When Sb substituting for Sn in HfSnS4 (P3m1) (25% Sb) is calculated with DFT (r2SCAN) (remark: doubtful), the total spin magnetic moment of the cell is 0.095 Bohr magnetons and the largest local magnetic moment (spin contribution) is 0.016 Bohr magnetons. We ran DFT (PBE) on an oxygen dopant on a nitrogen site in rhombohedral CsFLaN (R3m) (site fraction 1/7) (remark: doubtful) and found that its total spin magnetic moment of the cell is 0.334 Bohr magnetons and its largest local magnetic moment (spin contribution) is 0.009 Bohr magnetons. When a neutral vacant arsenic site (site 1 of 2) in rhombohedral As<sub>2</sub>Br<sub>3</sub>Cu<sub>6</sub>P<sub>3</sub> (R3) (supercell of 28 atoms) is calculated with DFT (PBE) (remark: doubtful: the moment doesn't fit the electron count, so bands are partly filled on this k-mesh), the total spin magnetic moment of the cell is 0.839 Bohr magnetons and the largest local magnetic moment (spin contribution) is 0.043 Bohr magnetons. When a neutral vacant lithium site (site 1 of 3) in layered Li<sub>2</sub>MnO<sub>3</sub> (C2/m) (supercell of 36 atoms) is calculated with WC (remark: doubtful), the total spin magnetic moment of the cell is 0.001 Bohr magnetons and the largest local magnetic moment (spin contribution) is 2.494 Bohr magnetons. We ran DFT (r2SCAN) on a carbon dopant on a nitrogen site in indium(III) nitride (InN) (12.5% C substitution) (remark: doubtful: the moment doesn't fit the electron count, so bands are partly filled on this k-mesh) and found that its total spin magnetic moment of the cell is 0.638 Bohr magnetons and its largest local magnetic moment (spin contribution) is 0.175 Bohr magnetons. We ran DFT (PBE) on a lead dopant on a gallium site in trigonal ordered In<sub>0.5</sub>Ga<sub>0.25</sub>Al<sub>0.25</sub>P (P3m1) (site fraction 1/4) (remark: doubtful: the moment doesn't fit the electron count, so bands are partly filled on this k-mesh) and found that its total spin magnetic moment of the cell is 0.666 Bohr magnetons and its largest local magnetic moment (spin contribution) is 0.066 Bohr magnetons. When a barium dopant on a cesium site in monoclinic Cs<sub>2</sub>MnTe<sub>2</sub> (C2/c) (site fraction 1/12) is calculated with DFT (PBE) (remark: doubtful), the total spin magnetic moment of the cell is 0.004 Bohr magnetons and the largest local magnetic moment (spin contribution) is 4.104 Bohr magnetons. We ran PBE0 on a neutral vacant arsenic site (site 1 of 2) in monoclinic ordered GaP<sub>0.4</sub>As<sub>0.6</sub> (Cm) (supercell of 30 atoms) (remark: doubtful) and found that its total spin magnetic moment of the cell is 0.500 Bohr magnetons and its largest local magnetic moment (spin contribution) is 0.085 Bohr magnetons. When Si substituting for Ga (site 1 of 3) in Ga3Al5N8 (P3m1) (16.7% Si) is calculated with hybrid DFT (HSE06) (remark: doubtful), the total spin magnetic moment of the cell is 0.200 Bohr magnetons and the largest local magnetic moment (spin contribution) is 0.058 Bohr magnetons. We ran DFT (PBEsol) on a neutral Cr vacancy (site 3 of 4) in Cr4S3Se3 (R3) (30-atom cell) (remark: doubtful: the moment doesn't fit the electron count, so bands are partly filled on this k-mesh) and found that its total spin magnetic moment of the cell is 1.287 Bohr magnetons and its largest local magnetic moment (spin contribution) is 2.626 Bohr magnetons. When a bismuth dopant on a selenium site (site 1 of 2) in trigonal S<sub>2</sub>SeZn<sub>3</sub> (P3m1) (site fraction 1/8) is calculated with DFT (PBEsol) (remark: doubtful: the moment doesn't fit the electron count, so bands are partly filled on this k-mesh), the total spin magnetic moment of the cell is 0.556 Bohr magnetons and the largest local magnetic moment (spin contribution) is 0.161 Bohr magnetons. When a bismuth dopant on a magnesium site in akimotoite (magnesium metasilicate) (R-3) (site fraction 1/8) is calculated with DFT (PBEsol), the total spin magnetic moment of the cell is 0.999 Bohr magnetons. When a neutral La vacancy in LaGaO3 (Imma) (30-atom cell) is calculated with DFT (PBEsol), the total spin magnetic moment of the cell is 3 Bohr magnetons and the largest local magnetic moment (spin contribution) is 0.403 Bohr magnetons. We ran PBE+D3(BJ) on a scandium dopant on a molybdenum site in hexagonal ordered W<sub>0.5</sub>Mo<sub>0.5</sub>SSe (P-6m2) (site fraction 1/4) (remark: doubtful: the moment doesn't fit the electron count, so bands are partly filled on this k-mesh) and found that its total spin magnetic moment of the cell is 0.737 Bohr magnetons and its largest local magnetic moment (spin contribution) is 0.134 Bohr magnetons. We ran BLYP on I substituting for Se in antifluorite Li2Se (Fm-3m) (1 in 16) (remark: doubtful) and found that its total spin magnetic moment of the cell is 0.133 Bohr magnetons and its largest local magnetic moment (spin contribution) is 0.006 Bohr magnetons. When neutral tellurium on the bismuth site (site 3 of 4) in trigonal ordered Bi<sub>2</sub>SbTe<sub>2.5</sub>Se<sub>0.5</sub> (P3m1) (supercell of 36 atoms) is calculated with r²SCAN+rVV10 (remark: doubtful), the total spin magnetic moment of the cell is 0.378 Bohr magnetons and the largest local magnetic moment (spin contribution) is 0.068 Bohr magnetons. When an antimony dopant on a titanium site in tetragonal BaO<sub>6</sub>SnSrTi (I-4) (site fraction 1/4) is calculated with DFT (PBEsol) (remark: doubtful: the moment doesn't fit the electron count, so bands are partly filled on this k-mesh), the total spin magnetic moment of the cell is 0.759 Bohr magnetons and the largest local magnetic moment (spin contribution) is 0.153 Bohr magnetons. We ran DFT (PBE) on a neutral vacant nitrogen site (next to 1 Ge and 2 Si) in rhombohedral ordered Ge<sub>1.5</sub>Si<sub>1.5</sub>N<sub>4</sub> (R3) (supercell of 28 atoms) and found that its total spin magnetic moment of the cell is 0.999 Bohr magnetons and its largest local magnetic moment (spin contribution) is 0.186 Bohr magnetons. We ran DFT (PBE) on a carbon dopant on an arsenic site (site 2 of 5) in trigonal As<sub>5</sub>Ga<sub>3</sub>In<sub>3</sub>P (P3m1) (20% C substitution) (remark: doubtful) and found that its total spin magnetic moment of the cell is 0.199 Bohr magnetons and its largest local magnetic moment (spin contribution) is 0.041 Bohr magnetons. When a neutral Sb vacancy in NaSbO2 (C2/c) (32-atom cell) is calculated with DFT-LDA, the total spin magnetic moment of the cell is 0.999 Bohr magnetons and the largest local magnetic moment (spin contribution) is 0.145 Bohr magnetons. When N substituting for O (site 2 of 6) in WMoO6 (P21/m) (4.17% N) is calculated with DFT (PBE), the total spin magnetic moment of the cell is 1 Bohr magnetons and the largest local magnetic moment (spin contribution) is 0.693 Bohr magnetons. When a neutral vacant aluminum site in rhombohedral perovskite AlBiO<sub>3</sub> (supercell of 40 atoms) is calculated with hybrid DFT (HSE06) (remark: doubtful: differences from other cells or methods may come from unequal k-meshes, smearings or other settings), the total spin magnetic moment of the cell is 1 Bohr magnetons and the largest local magnetic moment (spin contribution) is 0.082 Bohr magnetons. We ran DFT (PBEsol) on a tantalum dopant on a titanium site in monoclinic titanium orthosilicate (TiSiO<sub>4</sub>) (C2) (site fraction 1/6) (remark: doubtful) and found that its total spin magnetic moment of the cell is 0.103 Bohr magnetons and its largest local magnetic moment (spin contribution) is 0.014 Bohr magnetons. When a thallium dopant on a lead site (site 3 of 3) in tetragonal MgO<sub>4</sub>Pb<sub>3</sub> (P4mm) (site fraction 1/12) is calculated with rev-vdW-DF2 (remark: doubtful: the moment doesn't fit the electron count, so bands are partly filled on this k-mesh), the total spin magnetic moment of the cell is 0.565 Bohr magnetons and the largest local magnetic moment (spin contribution) is 0.058 Bohr magnetons. When a magnesium dopant on a scandium site (4-fold site) in monoclinic ordered ScGa<sub>0.5</sub>Al<sub>0.5</sub>O<sub>3</sub> (Cm) (25% Mg substitution) is calculated with DFT (r2SCAN), the total spin magnetic moment of the cell is 1 Bohr magnetons and the largest local magnetic moment (spin contribution) is 0.624 Bohr magnetons. We ran DFT (PBE) on Cd substituting for Ag (site 2 of 2) in Ag3Cu3N2 (P-4m2) (1 in 12) (remark: doubtful) and found that its total spin magnetic moment of the cell is 0.088 Bohr magnetons and its largest local magnetic moment (spin contribution) is 0.010 Bohr magnetons. When a boron dopant on a silicon site (site 2 of 4) in orthorhombic CGe<sub>5</sub>Si<sub>6</sub> (Pmm2) (site fraction 1/12) is calculated with WC (remark: doubtful), the total spin magnetic moment of the cell is 0.013 Bohr magnetons and the largest local magnetic moment (spin contribution) is 0.004 Bohr magnetons. We ran SCAN on an iron dopant on a manganese site in 2-manganese tetraphosphide (P-1) (25% Fe substitution) (remark: doubtful) and found that its total spin magnetic moment of the cell is 1 Bohr magnetons and its largest local magnetic moment (spin contribution) is 0.912 Bohr magnetons. When H substituting for O (site 2 of 3) in MoO3-II (P21/m) (1 in 24) is calculated with DFT-LDA (remark: doubtful: the moment doesn't fit the electron count, so bands are partly filled on this k-mesh), the total spin magnetic moment of the cell is 0.555 Bohr magnetons and the largest local magnetic moment (spin contribution) is 0.145 Bohr magnetons. We ran DFT (PBE) on a neutral vacant silicon site in beta-silicon nitride (P6<sub>3</sub>/m) (supercell of 28 atoms) and found that its total spin magnetic moment of the cell is 3.936 Bohr magnetons and its largest local magnetic moment (spin contribution) is 0.647 Bohr magnetons. We ran DFT (PBEsol) on a lead dopant on an antimony site in rhombohedral FeO<sub>3</sub>Sb (R3c) (site fraction 1/6) (remark: doubtful) and found that its total spin magnetic moment of the cell is 0.124 Bohr magnetons and its largest local magnetic moment (spin contribution) is 3.630 Bohr magnetons. We ran DFT (PBE) on a carbon dopant on a nitrogen site (next to 3 Ge) in rhombohedral ordered Sn<sub>1.5</sub>Ge<sub>1.5</sub>N<sub>4</sub> (R3) (site fraction 1/16) and found that its total spin magnetic moment of the cell is 1 Bohr magnetons and its largest local magnetic moment (spin contribution) is 0.236 Bohr magnetons.